bare (0001) surface of hexagonal La₂O₃, etch step *LaF + HF(g) → *LaF-F + H (on 1 O) (HF splitting its H-F bond; once the site has reacted with 1 HF), 1.20 nm² cell; r2SCAN+rVV10 (remark: not checked against measurements); ΔE (separated reactants → product) -1.67 eV; energy of the same dissociation from the separated reactants to its lowest product found, which may be bonded otherwise than in the equation -2.13 eV
dissociation step *CHCN → *CH + *CN on the (110) facet of CoSi₂ terminated by both Co and Si; optB88-vdW//rev-vdW-DF2 (remark: not checked against measurements); energy change of the surface reaction, each species adsorbed on its own 0.30 eV
CHCCHCH(O)CC* → CHCCHCHO* + C2* on Rh(100); rev-vdW-DF2 (remark: not checked against measurements); energy change of the surface reaction, each species adsorbed on its own 0.10 eV
the reaction Al(EtCp)(CH3)* → Al(CH3)* + (EtCp)* on Al/Ru-terminated RuAl(110); r2SCAN+rVV10//rev-vdW-DF2 (remark: this method puts whole depositions too far uphill; an adsorbate's ring lies on the surface, and has nearly left its metal; the slab's lower magnetic state isn't used); energy change of the surface reaction, each species adsorbed on its own -0.54 eV